Calculated properties

## ordered Hf0.5Zr0.5O2 in Pc, Si_Hf–F_O center, polar orthorhombic phase, Hf and Zr in alternate (001) planes, charge +1, at a 3-fold site of O, C1 symmetry, atom: the defect's Si, with 4 O and 1 Zr as neighbours
DFT-r2SCAN results
single-atom spring constant k_max along the stiffest direction with all other atoms clamped: 53.8 eV/Å²
middle eigenvalue of the on-site force-constant matrix with all other atoms held fixed: 44.1 eV/Å²
on-site IFC (softest axis, other atoms fixed): 28.1 eV/Å²

## 2H-Se2W, Vac_W–O_Se center, 2H polytype, at the measured lattice, charge -2, C1 but nearly Cs symmetry, atom: the defect's O, with 2 W as neighbours
DFT-r2SCAN results
remark: the ground state's spin is unsure
single-atom spring constant k_max along the stiffest direction with all other atoms clamped: 20.2 eV/Å²
middle eigenvalue of the on-site force-constant matrix with all other atoms held fixed: 12.1 eV/Å²
on-site IFC (softest axis, other atoms fixed): 5.28 eV/Å²

## diamond-cubic Ge in Fd-3m, S on Ge's site next to interstitial O, at the measured lattice, charge +2, Cs symmetry, atom: the defect's S, with 4 Ge and 1 O as neighbours
DFT-r2SCAN results
single-atom spring constant k_max along the stiffest direction with all other atoms clamped: 9.96 eV/Å²
middle eigenvalue of the on-site force-constant matrix with all other atoms held fixed: 5.45 eV/Å²
on-site IFC (softest axis, other atoms fixed): 4.88 eV/Å²

## baddeleyite (O2Zr), Vac_O–Si_Zr center, charge -1, at a 3-fold site of O, C1 symmetry, atom: the defect's Si, with 2 O and 1 Zr as neighbours
DFT-r2SCAN results
single-atom spring constant k_max along the stiffest direction with all other atoms clamped: 24.5 eV/Å²
middle eigenvalue of the on-site force-constant matrix with all other atoms held fixed: 18.9 eV/Å²
on-site IFC (softest axis, other atoms fixed): 6.59 eV/Å²

## tetragonal SrTiO3 in I4/mcm, Na on Sr's site next to interstitial H, charge 0, C1 but nearly Cs symmetry, atom: the defect's H, with 1 O, 1 Na and 1 Sr as neighbours
DFT-r2SCAN results
remark: the perfect host has unstable modes in r2SCAN
single-atom spring constant k_max along the stiffest direction with all other atoms clamped: 49.0 eV/Å²
middle eigenvalue of the on-site force-constant matrix with all other atoms held fixed: 2.08 eV/Å²
on-site IFC (softest axis, other atoms fixed): 1.52 eV/Å²
harmonic zero-point energy difference (H minus D): 88 meV

## rutile GeO2, Vac_O–Si_Ge center, charge +2, C2v symmetry, atom: the defect's Si, with 5 O as neighbours
DFT-r2SCAN results
single-atom spring constant k_max along the stiffest direction with all other atoms clamped: 36.8 eV/Å²
middle eigenvalue of the on-site force-constant matrix with all other atoms held fixed: 34.6 eV/Å²
on-site IFC (softest axis, other atoms fixed): 25.1 eV/Å²

## wurtzite AlN in P63mc, Zr on Al's site next to interstitial H, charge 0, Cs symmetry, atom: the defect's H, with 2 Al, 1 Zr and 1 N as neighbours
DFT-r2SCAN results
single-atom spring constant k_max along the stiffest direction with all other atoms clamped: 12.6 eV/Å²
middle eigenvalue of the on-site force-constant matrix with all other atoms held fixed: 7.69 eV/Å²
on-site IFC (softest axis, other atoms fixed): 5.83 eV/Å²
harmonic zero-point energy difference (H minus D): 82 meV

## zircon-type HfO4Si, P_Si–P_Si center, charge 0, C1 symmetry, atom: the defect's P with the longer distance to its nearest O, with 3 O and 1 Si as neighbours
DFT-r2SCAN results
remark: the structure may be metastable in r2SCAN
single-atom spring constant k_max along the stiffest direction with all other atoms clamped: 59.8 eV/Å²
middle eigenvalue of the on-site force-constant matrix with all other atoms held fixed: 39.0 eV/Å²
on-site IFC (softest axis, other atoms fixed): 36.3 eV/Å²